* diamond cubic silicon, substitutional sulfur next to substitutional tellurium, ground-state configuration in each charge state: r2SCAN (+1/0) donor level above the valence band 0.73 eV, ∂(ε(+1/0) − E_VBM)/∂P -12 meV/GPa, pressure dependence of the (+1/0) level depth below EC, d(EC − ET)/dP -6 meV/GPa
* platinum (Pt) (No. 225), sulfur diffusing interstitially, P_H2S = P_H2 = 1 bar, hypothetical dilute solution with compound formation suppressed: PBEsol + harmonic transition-state theory on rescaled r²SCAN geometries and vibrations (remark: not checked against measurements; run without spin, though r2SCAN would give the crystal moments; the small cell strains the interstitial, raising its energy; the small cell strains the saddle, raising its energy) common logarithm of the permeability coefficient in atoms per metre per second at 100 °C -31.3, common logarithm of the permeability coefficient in atoms per metre per second at 400 °C -8.6, common logarithm of the permeability coefficient in atoms per metre per second at 800 °C 2.1
* SiH4 adsorbed on a silicon-terminated NiSi2(111) slab precovered with 13.0 nickel atoms per nm², surface cell area 1.15 nm²: optB88-vdW//rev-vdW-DF2 (remark: the same calculation in rev-vdW-DF2 missed its lab check on clean surfaces) E_ads (negative if bound) -1.33 eV
* hydroxylated ZnO(10-10) surface of wurtzite with 3.0 terminal OH, 3.0 bridging OH and 3.0 H2O molecules per nm², O atom (in C4H10AlO; bonded to C and Al; accepting an H bond from O) of the adsorbed product of the step O-H* + AlMe2(OiPr) → O-AlMe(OiPr)* + CH4, areal coverage of 0.75 per square nanometer: r²SCAN ΔSCF on r²SCAN+rVV10 geometries (remark: not checked against measurements; the product may have lower forms) O 1s XPS chemical shift vs. the O atom bonded to C and Al in gas-phase dimethylaluminium isopropoxide (DMAI) -0.98 eV, initial-state part of the O 1s shift (relative to O bonded to C and Al in gaseous AlMe2(OiPr)) 0.09 eV, final-state (screening) part of the O 1s shift (relative to O bonded to C and Al in gaseous AlMe2(OiPr)) -1.07 eV
* cubic Sc2O3 (Ia-3), interstitial Co: r²SCAN with HSE06 band edges (remark: a lower state may be missing; less sure for a partly filled d or f shell; a charge may not be stable; an unsure finite-size correction; the carriers may be the host's own; the host's gap may be too narrow) (+4/+3) transition level above the valence band 0.04 eV, (+4/+3) transition level below the conduction band 5.65 eV
* gaseous RhCl3F3: ωB97M-V//ωB97X-D3(BJ) (remark: the doublet is spin-contaminated, so the true gap may be twice this; a ground state's spin is unsure; a species has a lower, rearranged form) energy of the doublet relative to the quartet 2.6 kJ mol⁻¹
* pristine β-Si3N4(0001), C atom (in C6H17N2Si; bonded to 3 H and Si) of reacted SiMe2(NMe2)2 (split into C6H17N2Si (on N and Si) and H (on N)), areal coverage of 0.67 per square nanometer: r²SCAN ΔSCF on r²SCAN+rVV10 geometries (remark: not checked against measurements; the surface is metastable, as it has a lower form; other products may be lower) C 1s XPS chemical shift vs. C bonded to 3 H and one Si in gas-phase BDMADMS 0.37 eV, initial-state component of the C 1s chemical shift with respect to C with one Si and 3 H neighbours in bis(dimethylamino)dimethylsilane vapour 1.59 eV, final-state contribution to the C 1s binding-energy shift relative to C bonded to 3 H and Si in gas-phase SiMe2(NMe2)2 -1.22 eV
* amorphous In-Ga oxide (In:Ga = 1:2), O atom (bonded to 2 In and 1 Ga; 2.91 Å from the defect) at an O vacancy (charge 0; the missing O was bonded to 2 In and 1 Ga; nearest metals Ga at 1.5 Å, In at 1.8 Å, In at 2.3 Å, Ga at 3.4 Å and Ga at 3.4 Å): r2SCAN (remark: not checked against measurements; a learned potential made the glass; with the core hole its sign may differ) initial-state ΔBE(O 1s) vs. the O mean in the defect-free film -0.34 eV, ΔEB(O 1s, initial state) with respect to the same site in the defect-free cell -0.14 eV
* amorphous gallium zinc oxide with an atomic Ga:Zn ratio of 2:1, O atom (bonded to 2 Ga and 1 Zn; 2.98 Å from the defect) at interstitial H (charge -1; as H on metal; nearest metals Zn at 1.6 Å, Zn at 1.7 Å, Zn at 2.8 Å, Ga at 3.0 Å and Zn at 3.1 Å): r2SCAN (remark: such values missed their lab check; a learned potential made the glass; usually not the lowest form at this charge) ¹⁷O NMR quadrupolar coupling parameter C_Q -6.09 MHz, ηQ 0.88
* AlN(10-10), with one OH on each top Al and one H on each top N, Cl atom (bonded to Mo; one of 2 alike) of intact adsorbed MoO2Cl2, coverage 1.08 per nm²: HSE06 ΔSCF on r²SCAN+rVV10 geometries (remark: its lab check passed, but had no case like this; the surface is metastable, as it has a lower form) binding energy Eb of the chlorine 2p3/2 level with respect to the vacuum level of the surface without adsorbates (calibrated to one measured line) 203.48 eV
* bilayer of WSSe (S-W-Se from the bottom) over WSSe (Se-W-S from the bottom) along the sliding path from AbA BcB to AbA CaC, biaxial strain of +2%, stacking sequence read from the bottom up, capital letters denote anions: optB86b-vdW (remark: the same calculation in r2SCAN+rVV10 missed its lab check; sensitive to the choice of valence shells) shear domain-wall width w from the Frenkel-Kontorova (FK) model 3.85 nm
* H-covered diamond (110) surface, reaction Cl(g) + H* → HCl(g) (abstraction by a radical) at a surface C atom, 1.07 nm² surface cell: RPBE//r²SCAN+rVV10 (remark: not checked against measurements; the surface has already gained unpaired spins) adsorption energy before reaction (negative if bound) -1.11 eV